PbZnS2 (11-20) (R3m, #160) (film 3.9 angstroms in thickness) was studied in r2SCAN, where its surface energy equals 0.29 J/m2.
WMo2AlN4 (010) (Cm, #8) (film 4.6 angstroms in thickness) was studied in r2SCAN (remark: doubtful: it includes the strain energy of another functional's geometry), where its surface energy equals 1.39 J/m2.
The (110) surface of B2 ScAg (Pm-3m) (12.0 Å film) was studied in PET-OMat-S (machine-learned potential), where its surface energy equals 1.03 J/m2.
CuPt-type Ga2AsSb (11-20) (film 4.2 angstroms in thickness) was studied in MACE-MPA-0 (machine-learned potential), where its surface energy equals 0.40 J/m2.
Within r2SCAN+D3(BJ), Zn5S4Te (100) (I-4m2, #119) (film 7.8 angstroms in thickness) (remark: doubtful: it includes the strain energy of another functional's geometry) is found to have a surface energy of 0.58 J/m2.
The (0001) surface of dhcp Al (P63/mmc) (4.7 Å film) was studied in PET-OMAD-S (machine-learned potential), where its surface energy equals 0.87 J/m2. As measured, Al (fcc, Fm-3m) has a mean surface energy of 1.085 J/m² (polycrystal).
tetragonal LaVO4 (110) (film 5.3 angstroms in thickness) was studied in r2SCAN, where its surface energy equals 0.74 J/m2.
FeMoSi2 (100) (P2_1, #4) (film 9.3 angstroms in thickness) was studied in PBEsol, where its surface energy equals 2.98 J/m2.
TaNbN2 (11-20) (P-6m2, #187) (film 7.4 angstroms in thickness) was studied in r2SCAN+SOC (remark: doubtful: it includes the strain energy of another functional's geometry), where its surface energy equals 2.80 J/m2.
Within PET-MAD-S 1.6 (machine-learned potential), the (001) surface of orthorhombic CaTiO3 (Pnma) (8.0 Å film) is found to have a surface energy of 1.26 J/m2.
The (0001) surface of HfSn2 (P6222) (10.3 Å film) was studied in PBE, where its surface energy equals 1.16 J/m2.
Within PET-MAD-S 1.6 (machine-learned potential), Ga2Al3P4As (010) (Cm, #8) (film 3.9 angstroms in thickness) is found to have a surface energy of 0.74 J/m2.
The (100) surface of AgCu2AuSn2 (I4mm) (4.1 Å film) was studied in PET-OMAD-S (machine-learned potential), where its surface energy equals 0.88 J/m2.
Within WC, TiN (001) (film 4.2 angstroms in thickness) (remark: doubtful: it includes the strain energy of another functional's geometry) is found to have a surface energy of 1.58 J/m2.
Ga4AlSb5 (11-20) (R3m, #160) (film 6.6 angstroms in thickness) was studied in SevenNet-l3i5+D3(BJ) (machine-learned potential), where its surface energy equals 0.63 J/m2.
Within LDA, CoNiSi2 (110) (Pmm2, #25) (film 4.4 angstroms in thickness) (remark: doubtful: it includes the strain energy of another functional's geometry) is found to have a surface energy of 1.72 J/m2.
PtNiSi2 (100) (Pmn2_1, #31) (film 3.5 angstroms in thickness) was studied in PBEsol (remark: doubtful: it includes the strain energy of another functional's geometry), where its surface energy equals 1.96 J/m2.
Ta (001) (Im-3m, #229) (film 4.9 angstroms in thickness) was studied in EAM (force field), where its surface energy equals 2.29 J/m2. In the lab, Ta (bcc, Im-3m) shows a mean surface energy of 2.9 J/m² (value for 0 K).
Pt3Se2Te4 (010) (Cm, #8) (film 4.0 angstroms in thickness) was studied in r2SCAN+SOC (remark: doubtful: it includes the strain energy of another functional's geometry), where its surface energy equals 0.42 J/m2.
HfZrO4 (100) (Pmmn, #59) (film 7.2 angstroms in thickness) was studied in PBEsol, where its surface energy equals 1.12 J/m2.
Within PBEsol, OsCoSb4 (110) (P2/m, #10) (film 5.6 angstroms in thickness) (remark: doubtful: it includes the strain energy of another functional's geometry) is found to have a surface energy of 0.72 J/m2.
Within SevenNet-0 (machine-learned potential), rock-salt CeTe (001) (film 12.5 angstroms in thickness) is found to have a surface energy of 0.33 J/m2.
Within PET-OMAD-S (machine-learned potential), Pb4SnSe5 (11-20) (R-3m, #166) (film 6.4 angstroms in thickness) is found to have a surface energy of 0.56 J/m2.
The (001) surface of rock-salt MgS (Fm-3m) (10.4 Å film) was studied in WC (remark: doubtful: it includes the strain energy of another functional's geometry), where its surface energy equals 0.48 J/m2.
Within PBE, the (10-10) surface of h-ZrRuP (P-62m) (22.2 Å film) (remark: doubtful: it includes the strain energy of another functional's geometry) is found to have a surface energy of 2.24 J/m2.
bcc Fe (001) (film 7.2 angstroms in thickness) was studied in PBEsol, where its surface energy equals 2.93 J/m2. Measurements on Fe (Im-3m) find a mean surface energy of 1.95 J/m² (in ultra high vacuum or helium).
The (010) surface of MgCdZn2O4 (Cm) (6.8 Å film) was studied in PBE, where its surface energy equals 0.85 J/m2.
Within PBE, the (110) surface of Ti2CN (P4/mmm) (8.6 Å film) is found to have a surface energy of 1.37 J/m2.
Within PBE+D3(BJ), NaAlSi (100) (P4/nmm, #129) (film 16.4 angstroms in thickness) (remark: doubtful: it includes the strain energy of another functional's geometry) is found to have a surface energy of 0.86 J/m2.
Within PET-OMAD-S (machine-learned potential), TiO2 (010) (Pnma, #62) (film 3.8 angstroms in thickness) is found to have a surface energy of 0.38 J/m2. Experiment gives TiO2 (rutile, P42/mnm) a mean surface energy of 2.2 J/m² (surface enthalpy).
Within PET-OMAD-S (machine-learned potential), half-Heusler MgPtSb (110) (F-43m, #216) (film 6.7 angstroms in thickness) is found to have a surface energy of 0.98 J/m2.
Within RPBE, the (0001) surface of NbC (P63/mmc) (8.9 Å film) is found to have a surface energy of 1.52 J/m2. When NbC (Fm-3m) is measured, the mean surface energy is 2.35 J/m².